First-principles data

Task: estimate the rev-vdW-DF2 result for Ga(acac)3 adsorbed on bare Cu(111) (coverage 0.67 per nm², intact) (remark: the same calculation in r2SCAN+rVV10 missed its lab check).
Answer: adsorbate binding energy Eb (more negative = stronger binding) -0.79 eV

Task: estimate the r2SCAN result for Ca-doped m-HfO2 (P21/c), 6.25 cat% Ca, with 3.12% compensating O vacancies (in-plane cell vectors of the polar phase's (001) plane scaled by +2% biaxial strain, own orientation of lowest energy, one special quasi-random Hf30Ca2O62 cell) (remark: not checked against measurements).
Answer: shortest pseudocubic lattice parameter 5.135 Å, second-longest pseudocubic lattice parameter 5.149 Å and longest pseudocubic axis 5.362 Å

Q: What does ωB97M-V without VV10//ωB97X-D3(BJ) give for gaseous Co(CO)(NO)(CNMe) (name: carbonyl(methyl isocyanide)(nitrosyl)cobalt) (remark: spin-contaminated)?
A: The permanent dipole moment is 7.34 D.

Task: estimate the r2SCAN result for Si-site Co at the (110) twin boundary in NiSi (MnP structure type) (substituted for the most compressed Si atom, one solute atom per 0.68 nm² of grain boundary) (remark: not checked against measurements).
Answer: ΔE_seg from a substitutional site in bulk NiSi (negative = attractive) -0.83 eV

Q: What does PBEsol ΔSCF on r²SCAN+rVV10 geometries give for an As atom (in AsH2; bonded to 2 H, and to Si of the surface) of reacted AsH3 (split into AsH2 (on Si) and H (on Si)) on bare Si(100), with buckled dimers (p(2×2)) (coverage 0.85 per nm²) (remark: not checked against measurements; other products may be lower)?
A: The As 3d5/2 XPS peak shift in binding energy, referenced to As with 3 bonded H neighbours in AsH3 vapour is -2.53 eV.

Q: What does CCSD(T)//ωB97X-D3(BJ) give for Br⁻ production by DEA to gas-phase LaBr2(NH2) with LaBr(NH2) as the neutral fragment (remark: not checked against measurements)?
A: The thermochemical threshold Eth(0 K) is 1.46 eV.

Task: estimate the r²SCAN+rVV10 result for the reaction Si-OH + HCl → Si-Cl + H2O of one molecule with one Si-OH bond in SiO2 (amorphous, Si:OH = 6:1, model formula Si36O75H6) (at one 1.62 Å bond picked as typical, with the attacked Si bonded to 4 O, and the leaving O to 1 H and 1 Si at an angle of 115° to the bond, at the transition state) (remark: the glass is a bond-switching model; leaves out any barrier to the bond's final parting).
Answer: distance between the attacked Si and the leaving O 1.76 Å, Si–Cl_mol distance at the attacked Si 2.44 Å, r(Cl_mol···H_transferred) 1.90 Å and interatomic distance between the departing O and the migrating H 1.01 Å

Task: estimate the ωB97M-V//ωB97X-D3(BJ) result for the gas-phase dissociation SbOF3⁺ → SbOF2⁺ + F (remark: not checked against measurements; unsure, as CCSD(T) disagrees; a ground state's spin is unsure).
Answer: 0 K dissociation energy 3.14 eV